First-principles data

We ran HSE06 hybrid DFT on Sn-site Mg in free-standing 1T-SnS2 single layer (remark: a charge is only barely stable) and found that its most stable charge with Fermi level in mid gap is 0.00 e, its highest stable charge is 2 e and its lowest stable charge is -2 e.

We ran PBEsol on rescaled r2SCAN geometries on W [Im-3m] (remark: not checked against measurements) and found that its bulk ballistic conductance per area at 300 K (along [110]) is 0.907 ×10¹⁵ S/m².

When the asymmetric 61.9° (1 -5 5)/(-7 -1 1) Σ17 CSL boundary in CoSi2 (CaF2 structure) decorated with C interstitials (rank 97 among 107 sites, lowest MLIP energy first, solute density 0.99 nm⁻²) is calculated with r2SCAN + Landauer transport (remark: this method missed its lab check on pure metals' clean boundaries; may not be converged), the specific resistance added to the clean boundary's is 0.16 fΩ m², the specific resistance is 3.13 fΩ m², the mean electron reflection probability (incident from the (1 -5 5) grain) is 71.5 %, the mean electron reflection probability (incident from the (-7 -1 1) grain) is 71.2 % and the Landauer conductance per area is 0.2280 ×10¹⁵ S/m².

We ran r2SCAN meta-GGA on a Ga atom (bonded to 4 O; 3.70 Å from the defect) at an O vacancy holding one H (charge +1; as H on metal; the missing O was bonded to 2 In and 1 Ga; nearest metals Ga at 1.8 Å, In at 2.2 Å, In at 3.0 Å, Ga at 3.7 Å and Ga at 3.7 Å) in amorphous-phase InGaZnO4 (remark: such values missed their lab check; a learned potential made the glass) and found that its quadrupole coupling C_Q of ⁷¹Ga is -14.6 MHz and its field-gradient asymmetry η is 0.71.

We ran HSE06 hybrid DFT on the Al_Si–H_i complex in alpha-quartz SiO2 [P3_221] (charge -1, spin 1/2, about C1 symmetry, nucleus: O with 2 Si at 1.60 to 1.63 Å, 2.41 Å from the atom with the most spin) (remark: this charge is never the stable one) and found that its isotropic ¹⁷O hyperfine coupling a is -13.7 MHz, its axial ¹⁷O hyperfine coupling b (A∥ = a + 2b) is -3.93 MHz, its quadrupole coupling eQVzz/h of ¹⁷O is -5.45 MHz, its field-gradient asymmetry η is 0.18, its net spin on the atom (in its Voronoi cell) is 0.021 electrons and its net s spin on the atom (in its PAW sphere) is 0.002 electrons.

We ran transition-state theory on optB88-vdW//r2SCAN+rVV10 (no better than guessing on published processes) on the initial uptake of tricarbonyl(trimethylenemethane)ruthenium after the inhibitor trimethoxy(propyl)silane (100 Pa; a layer with a one-molecule gap in each cell wherever it stays) on clean Ru(0001) compared with amorphous SiO2 with an OH density of 4.1 nm⁻² (10 Pa precursor partial pressure) (remark: r2SCAN+rVV10 missed its lab check on sticking probabilities; first steps on ideal surfaces, not a film's selectivity; one patch of a glass that a learned potential made; the reference surface relaxed to a lower form; the slab has a lower form; this approach missed its lab check on selectivity; uptake on Ru(0001) may be too high) and found that its log10 of the uptake rate on Ru(0001) over that on SiO2 (150 °C) is 4.6.

When the reaction Ru(EtCp)2 → C14H17Ru* + H* (by C-H scission; Ru(EtCp)2 = bis(ethylcyclopentadienyl)ruthenium) at a full inhibitor layer of 2,2,6,6-tetramethyl-3,5-heptanedione (enol) (bound by Hthd → C11H19O2* + ½ H2; 1.9 per nm²), less one molecule per cell, on clean (0001) facet of Ru (1.57 nm² periodic slab, gas held at 10 Pa) is calculated with transition-state theory on optB88-vdW//r2SCAN+rVV10 (remark: not checked against measurements; the inhibitors move aside, over an unknown barrier; with estimated vibrations), the Arrhenius activation energy of the reaction from the adsorbed state (250 °C) is 0.89 eV, the log10 of the rate constant of the reaction from the adsorbed state in s⁻¹ (250 °C) is 4.5, the log10 of the reverse rate constant in s⁻¹ (250 °C) is 6.8 and the log10 of the reaction probability per collision (250 °C) is -0.1.

When OsCp2 adsorbed on bare Cu(111) (coverage 1.14 × 10¹⁴ cm⁻², molecular state) is calculated with r2SCAN+rVV10, the net Bader charge on the adsorbate is 0.02 e and the work function change on adsorption is -1.04 eV.

We ran r2SCAN+rVV10 on an unsupported (111) nanosheet comprising 5 cationic layers of orthorhombic Pca21-HfO2 (polar axis c, in-plane lattice relaxed, with areas as cut, with 1 × (OH⁻ added on the positive face and H⁺ added on the negative face) per 45 Å² cell) (remark: not checked against measurements) and found that its polar displacement in the film's middle as a share of the bulk's (along the bulk's direction) is 106 %, its polar displacement of the cations relative to the anions in the film's middle (in-plane magnitude) is 0.242 Å and its polar displacement of the cations relative to the anions in the film's middle (toward the positive face) is 0.187 Å.

We ran scalar-relativistic PBE0 on a pair of neutral C and Pb atoms in vacuum (ΔE = E_pair − ΣE_atom, lowest electronic state identified) (remark: not checked against measurements; lacks spin-orbit coupling, which matters here) and found that its interaction energy (0.8 Å apart) is 158.3 eV, its interaction energy (0.9 Å apart) is 97.19 eV, its interaction energy (1 Å apart) is 60.40 eV, its interaction energy (1.1 Å apart) is 37.42 eV, its interaction energy (1.2 Å apart) is 22.73 eV and its interaction energy (1.3 Å apart) is 13.24 eV.

We ran r2SCAN + harmonic transition-state theory on a regular O atom near the interface of SiO2 on the polar faces of 4H-SiC (0.9 Å into the amorphous SiO2 from interface 1, the Si face, (0001), of 4H-SiC against SiO2, total charge +1, reaction: H in a bond of the channel → H on the interface's O) (remark: one path at one site in one model; only H's modes are counted; no tunnelling; not checked against measurements) and found that its kinetic isotope effect on the forward rate, hydrogen over deuterium (at 125 °C) is 2.7, its kinetic isotope effect on the forward rate, hydrogen over deuterium (at 400 °C) is 1.9, its kinetic isotope effect on the reverse rate, hydrogen over deuterium (at 125 °C) is 3.8 and its kinetic isotope effect on the reverse rate, hydrogen over deuterium (at 400 °C) is 2.4.

We ran harmonic transition-state theory on r2SCAN+rVV10//rev-vdW-DF2 on the reaction C2H2* → CHC* + H* on Ru/Si-terminated CsCl-type RuSi(110) (remark: the same calculation in rev-vdW-DF2 missed its lab check on barriers) and found that its log10 of the forward rate constant in s⁻¹ (200 °C) is 1.3, its log10 of the forward rate constant in s⁻¹ (300 °C) is 3.5, its log10 of the forward rate constant in s⁻¹ (400 °C) is 5.0, its log10 of the backward rate constant in s⁻¹ (300 °C, per site at unit coverages) is 5.0 and its log10 of the reaction probability per collision from the gas (300 °C) is 0.0.